When tetragonal intermetallic Mn2Pd3Ni5 [P4/mmm] is calculated with MACE-MPA-0 (machine-learned potential), the elastic constant C44 is 108.6 GPa, the Poisson's ratio (Hill average) is 0.364, the longitudinal speed of sound in a polycrystal is 4.713 km/s, the transverse speed of sound in a polycrystal is 2.181 km/s and the elastic Debye temperature is 311.9 K. In the lab, unstrained W (Im-3m) shows a band gap of 0 eV (a metal, no gap). We ran WC on cubic W [Im-3m] (uniaxially strained by -1.5% along [111]) and found that its theoretical band gap is 0.00 eV.